DFT results

Formula  Symmetry  Case  Method  Remark  Result
MoO(OH)Cl₂(ads) → MoO₂Cl₂(ads) + H(ads) on the Mo(111) surface  -  -  rev-vdW-DF2  this method puts whole depositions too far uphill  ΔrE for separately adsorbed species -0.54 eV
bcc wolfram  -  vanadium at a substitutional site  DFT (PBEsol)  this method missed its lab check  formation energy relative to the unstrained crystal at -1.5% hydrostatic volume strain -82 meV; formation energy relative to the unstrained crystal at +1.5% hydrostatic volume strain 76 meV; ΔEf at -2% biaxial strain in the (110) plane -148 meV; ΔEf at +2% biaxial strain in the (110) plane 99 meV; change in defect formation energy at -1% strain under uniaxial stress along [100] -25 meV; change in defect formation energy at +1% strain under uniaxial stress along [100] 23 meV
surface reaction N(CH₃)₂_ads → CH₃NCH₂_ads + H_ads on CoSi(100), Co/Si termination  -  -  harmonic transition-state theory on r²SCAN+rVV10//rev-vdW-DF2  the same calculation in rev-vdW-DF2 missed its lab check on barriers; the slab's lower magnetic state isn't used  log10(kf/s⁻¹) at 200 °C 6.2; log10(kf/s⁻¹) at 300 °C 7.4; log10(kf/s⁻¹) at 400 °C 8.2; log₁₀(k_−1/s⁻¹), reverse step, per site with θ = 1 for each reacting adsorbate, T = 300 °C 8.3
a parallel bilayer of InSe sliding from AbbA BccB to AbbA CaaC stacking  -  at +4% biaxial strain, sites lettered from the bottom, anions in capitals  rev-vdW-DF2  not checked against measurements; sensitive to the choice of valence shells  formation energy of a shear domain wall within the FK model 0.675 eV/nm; EDW (tensile wall, FK model) 1.055 eV/nm; tensile soliton width (Frenkel-Kontorova model) 4.57 nm
Re(0001) with 3.8 Cl per nm² on its terrace  -  etch step *ReCl4 + *Cl → ReCl5(g) (the Re is an adatom, and takes Cl from the terrace), 1.05 nm² cell  r²SCAN+rVV10  not checked against measurements; the open-shell product is less sure  ΔEr for forming the separated products 6.02 eV; desorption energy (E_des) of the gas-phase product 5.52 eV
tantalum trialuminide (Al₃Ta)  I4/mmm, #139  (213) surface, outer planes as cut: Al/Ta/Al/Al at depths of 0.0/0.4/0.7/1.1 Å, axes: 3.8 × 3.8 × 8.6 Å  optB88-vdW//rev-vdW-DF2  not checked against measurements  γ_surf (at mid-range chemical potentials) 2.04 J/m2
perovskite SrTiO3 with 1 Hf for Ti in 4 formula units  -  (111) film clamped to the lattice of SrRuO3, space group P1, pseudocubic axes a ≤ b ≤ c  r²SCAN+rVV10  not checked against measurements; for one orientation of the dopants; omits the quantum motion that keeps real SrTiO3 non-polar; includes local shifts around the defects  average a-axis polar displacement of titanium atoms 0.011 angstrom; b component of the average Ti polar displacement 0.014 angstrom; average polar displacement of Ti along c 0.067 angstrom
amorphous SiO₂ with 4.1 OH per 100 Å² of surface  -  reaction [C2H2N3]* + Ru(tmm)(CO)3 → [C2H2N3]Ru(tmm)(CO)2* + CO (Ru(tmm)(CO)3 = tricarbonyl(trimethylenemethane)ruthenium) at a full inhibitor layer of 1,2,4-triazole (bound by triazole + OH* → C2H2N3* + H2O; 3.4 per nm²), 1.45 nm² slab cell, gas phase at 10 Pa  transition-state theory on HSE06-D3(BJ)//r²SCAN+rVV10  not checked against measurements; an unconfirmed saddle; one patch of a glass that a learned potential made; the slab has a lower form; with estimated vibrations  log10 of net reaction events per site per second at 150 °C, disregarding competing reactions -17.7; log10 of net reaction events per site per second at 250 °C, disregarding competing reactions -14.7; log10 of net reaction events per site per second at 350 °C, disregarding competing reactions -12.6
amorphous Si₂₈B₆P₄O₇₅ (BPSG, 3 B : 2 P : 14 Si)  -  reaction B-O + H2O → B-OH + H-O of one molecule with one B-O bond, at a single typical bond 1.37 Å long, where the attacked boron has 3 B–O bonds and the leaving oxygen has 1 O–B and 1 O–Si bonds 138° apart  r²SCAN+rVV10  the glass is a bond-switching model  zero-point correction ΔE_ZPE for the intact molecule adjacent to the bond before reaction (vs. isolated molecule and pristine glass) 0.10 eV; transition-state ΔZPE with respect to the free molecule and the bare glass -0.01 eV; zero-point contribution to the energy of reaction (referenced to the isolated molecule and pristine glass) 0.11 eV
amorphous InGaZnO₄  -  O atom (bonded to 1 In, 1 Ga and 2 Zn; 3.50 Å from the defect) at an O vacancy holding one H (charge -1; as H on metal; the missing O was bonded to 1 In, 1 Ga and 1 Zn; nearest metals Ga at 1.4 Å, In at 1.7 Å, Zn at 2.2 Å, Zn at 3.3 Å and In at 3.5 Å)  HSE06 on r²SCAN geometries  such values missed their lab check; a learned potential made the glass; metals trap two of the electrons, and in HSE06 such forms are almost never as stable as charge +1  nuclear quadrupole coupling constant C_Q of ¹⁷O 2.40 MHz
gas-phase silylation Sc(MeCp)3 + SiH4 → Sc(MeCp)2(SiH3) + MeCpH  -  MeCpH: 1-methylcyclopentadiene  transition-state theory with Eckart tunneling on ωB97M-V//ωB97X-D3(BJ)  not checked against measurements  log10 rate constant (cm3 molecule-1 s-1, 100 °C, high-P limit) -28.9; log10 rate constant (cm3 molecule-1 s-1, 200 °C, high-P limit) -25.7; log10 rate constant (cm3 molecule-1 s-1, 300 °C, high-P limit) -23.5; log10 rate constant (cm3 molecule-1 s-1, 400 °C, high-P limit) -22.0
CHF₃ on free-standing monolayer MoS₂ with 1/16 of the top-layer S atoms removed  -  not dissociated, surface concentration 0.72E14 cm-2  HSE06-D3//r²SCAN+rVV10  not checked against measurements  energy of adsorption, negative when adsorption is favorable -0.23 eV
Ni(C₂H₄)Cl* dissociation into NiCl* and C₂H₄* on the Al/Ni-terminated NiAl(110) surface  -  -  optB88-vdW//rev-vdW-DF2  this method puts whole depositions too far uphill  ΔrE for separately adsorbed species 0.74 eV
H-terminated Si₀.₅Ge₀.₅(100)-(2×1) (one H per dimer atom) after addition of 2.4 HF per nm²  -  recoil ejection of GeH2 from the surface, kick along the outward normal to the group GeH2 as a whole, which has 1 Ge-Si and 1 Ge-Ge bonds to the surface and whose Ge lies 2.98 Å below the highest atom, 1.22 nm² cell at 0 K  r²SCAN molecular dynamics  not checked against measurements  estimated outward kinetic energy of the ejected GeH₂ after a recoil of 5.64 eV 0.05 eV; estimated outward kinetic energy of the ejected GeH₂ after a recoil of 5.95 eV 0.40 eV; estimated outward kinetic energy of the ejected GeH₂ after a recoil of 6.484 eV 0.91 eV
Al-terminated B20 PtAl(110) with a flat, clean surface  -  cut with its top layer 0.65 Å above the next (Al/Pt) layer, primitive surface cell  PBEsol + Boltzmann transport  the same calculation in r2SCAN missed its lab check on pure metals; leaves out conduction by topological surface states  complement of the specularity parameter, 1 - p (0 for specular scattering) 0.333; (ρ_film − ρ0)·t/2 for a thick film with two identical surfaces, averaged over current directions 21.69 μΩ cm nm; (ρ_film − ρ0)·t/2 for a thick film with two identical surfaces, j ∥ [001] 17.57 μΩ cm nm; (ρ_film − ρ0)·t/2 for a thick film with two identical surfaces, j ∥ [1-10] 25.80 μΩ cm nm; fraction of drift momentum lost in electron scattering, 1 - p, before relaxation (0 if specular) 0.334; fully diffuse value of one surface's contribution to (ρ − ρ0)d in a thick film 65.08 μΩ cm nm
wurtzite gallium mononitride  -  strontium incorporated on the gallium sublattice, most stable geometry for each charge state  r2SCAN meta-GGA  one charge would lose its carrier to a band; not checked against measurements  ε(1+/0) − Ev -0.03 eV; linear pressure coefficient of ε(+1/0) − E_VBM -3 meV/GPa; pressure dependence of the (+1/0) level depth below EC, d(EC − ET)/dP 39 meV/GPa
Sn + SH dissociation channel of the isolated Sn(SH) molecule  -  -  B2GP-PLYP-D3(BJ)//ωB97X-D3(BJ)  not checked against measurements; an atom's spin-orbit lowering may be too small  ΔE_diss(0 K) 2.99 eV
monoclinic HfO2  P21/c  interstitial H next to interstitial H, net spin 1 μB at charge -1 and 0 μB at charge -2, in a metastable form at charge -2  DD-r²SCAN  one charge is never the lowest (negative U); the pair isn't bound at some charges; one vibration describes it poorly; the host also self-traps holes; such barriers missed their lab check, and real ones can be far lower  classical barrier for hole capture at charge state -2 (configuration-coordinate diagram) 1.33 eV; Marcus hole-capture barrier, q = -2 0.34 eV
*Rh(CH₃)(CO)₂ + *H → *Rh(CO)₂ + *CH₄ on the mixed Al/Rh-terminated RhAl(110) surface  -  -  r²SCAN+rVV10//rev-vdW-DF2  the same calculation in rev-vdW-DF2 missed its lab check  ETS − EIS, with the reactants adsorbed separately as the initial state 0.87 eV
bixbyite diindium trioxide  -  indium vacancy, charge -2, spin 1/2, on the In site with 6 O at a mean 2.19 Å, about C1 symmetry, nucleus: In with 6 O at 2.11 to 2.24 Å, 2.23 Å from the atom with the most spin  r²SCAN on HSE06 geometries  this charge is never the stable one; the isotropic part lacks core polarization  indium-115 isotropic HFC constant -148 MHz; axial hyperfine parameter b for indium-115 (with A∥ = a + 2b) 1.01 MHz
CH₃NCH₂ adsorbate on the Ni/Si-terminated NiSi(111) facet  -  -  optB88-vdW//rev-vdW-DF2  the same calculation in rev-vdW-DF2 missed its lab check on binding energies  ΔG_ads (harmonic approximation, 200 °C, 10 Pa) -0.99 eV; ΔG_ads (harmonic approximation, 300 °C, 10 Pa) -0.71 eV; ΔG_ads (harmonic approximation, 400 °C, 10 Pa) -0.43 eV
the aqueous cleavage of the Si-N bond of Si(CH2SiH3)(OH)2-NHSiH3 (a cluster model of SiCN) by water  -  3 further explicit waters, in pure water, direct path with no adduct  PBE0-D3(BJ)/SMD//B3LYP-D4  this method missed its lab check; ωB97M-V's Si-N barriers are far below those from measured etch rates  maximum Gibbs energy rise from the reactants or any minimum to a later transition state at 25 °C 93.0 kJ/mol; log10 of the pseudo-first-order Eyring rate constant per bond in s⁻¹ at 25 °C in pure water -3.5
TiO₂:Ga (rutile, 2 Ga_Ti + 1 V_O in 8 f.u.)  -  lowest-energy configuration found, (110) film epitaxially strained to SnO₂, space group P1, ideal rutile axes with a ≤ b, single domain at 0 K and constant strain  DFT (PBEsol)  the same calculation in r2SCAN+rVV10 missed its lab check; for one orientation of the dopants; the cell is polar, so this may be a frozen ferroelectric's response; undoped rutile TiO2 comes out much too soft  cross-plane relative permittivity εr from the D–E chord between ±1 MV/cm 34.7; out-of-plane ΔP at 1 MV/cm (stiffer polarity) 2.98 μC cm⁻²; energy density ∫E dP on charging to 1 MV/cm in the stiffer of the two out-of-plane directions 1.48 J/cm³
gaseous GeH3(OSiMe3)  -  name: (trimethylsiloxy)germane  ωB97M-V without VV10//ωB97X-D3(BJ)  not checked against measurements  electronic contribution to the mean static polarizability 14.3 Å³
dissociation of adsorbed cyclo[CH(SiI₂)CHCHCHCH] into adsorbed Cp and SiI₂ on Si-terminated PtSi(011) (lattice parameters b < a < c)  -  -  r²SCAN+rVV10//rev-vdW-DF2  the same calculation in rev-vdW-DF2 missed its lab check  forward activation barrier from the adsorbed reactant 1.28 eV
bare Ru(0001) slab  -  reaction MoO2Cl2 → MoOCl2* + O* at a full inhibitor layer of butanethiol (bound by BuSH → C4H9S* + ½ H2; 5.7 per nm²), less one molecule per cell,, 1.57 nm² slab cell, gas phase at 10 Pa  transition-state theory on optB88-vdW//r²SCAN+rVV10  not checked against measurements; from a constrained structure, not a true saddle; the adsorbed precursor is ionized, so this holds only at about one per cell; the inhibitors move aside, over an unknown barrier; the product can fall back, so it assumes a further step that takes 1 s; the top may be a constrained point on the way into the layer; with estimated vibrations  log10 of net reaction events per site per second at 250 °C, disregarding competing reactions 2.8; log10 of net reaction events per site per second at 400 °C, disregarding competing reactions -0.7; log10 of net reaction events per site per second at 550 °C, disregarding competing reactions -3.0
gas-phase reaction HfCl3(Me-amd) → HfCl3 + Me-amd  -  Me-amd: N,N'-dimethylacetamidinato  PBE0-D3(BJ)  -  shortest Hf-N distance to the leaving ligand in the reactant 2.149 angstrom; longest Hf-N bond length to the leaving ligand in the reactant 2.191 angstrom; total Mayer-Wiberg bond order to the leaving ligand 1.15; q_Bader(leaving ligand) in the reactant -0.54 e; De to unrelaxed fragments 566 kJ/mol
amorphous In-Zn oxide (In:Zn = 2:1)  -  In atom (bonded to 6 O; 2.86 Å from the defect) at interstitial H (charge -1; as a hydroxyl; nearest metals Zn at 2.3 Å, Zn at 2.5 Å, In at 2.7 Å, In at 2.9 Å and In at 2.9 Å)  LAK on r²SCAN geometries  such values missed their lab check, which had only other elements; a learned potential made the glass; it may ionize in a larger cell; metals trap two of the electrons, and in HSE06 such forms are almost never as stable as charge +1; includes a lasting rearrangement of the glass  C_Q(¹¹⁵In) -176 MHz
IrO₂(110) at zero adsorbate coverage  -  etch step *Ir + *OH + HCl(g) → *Ir-Cl + H2O(g) (HCl turning OH into H2O; once the site has reacted with 1 HCl), 1.20 nm² supercell  rev-vdW-DF2//r²SCAN+rVV10  not checked against measurements  energy of the separated products relative to the separated reactants, at the most favourable site found -0.22 eV; ΔE from separated reactants to adsorbed products, prior to desorption -1.59 eV
reaction CuCl(g) + SiH₄(g) → Cu(SiH₃)(g) + HCl(g)  -  -  ωB97X-D3(BJ)  -  entropy change of the reaction at 298 K and 1 bar 9.6 J/(mol K); zero-point energy correction to the reaction enthalpy -3.3 kJ/mol
wurtzite zinc monoxide  P6₃mc, #186  molybdenum in an interstitial position  r2SCAN meta-GGA  the spin is unsure; a lower state may be missing; this charge state isn't settled  local magnetic moment on the Mo atom in charge state +3, within its PAW sphere 2.44 μ_B
zinc-blende indium monophosphide  -  fluorine incorporated on the phosphorus sublattice, zero net charge, vacancy-interstitial-type complex with fluorine off-center, concentration 1x10^20 cm^-3  HSE06 (partly with r²SCAN force constants) + T-matrix and Boltzmann transport  the same calculation in r2SCAN missed its lab check; rough, as an atom is too loosely held to be harmonic  average inverse relaxation time for phonon-defect scattering at 0.5 THz 0.24 ns⁻¹; average inverse relaxation time for phonon-defect scattering at 1 THz 7.9 ns⁻¹; average inverse relaxation time for phonon-defect scattering at 1.5 THz 88 ns⁻¹; average inverse relaxation time for phonon-defect scattering at 2 THz 60 ns⁻¹; average inverse relaxation time for phonon-defect scattering at 3 THz 76 ns⁻¹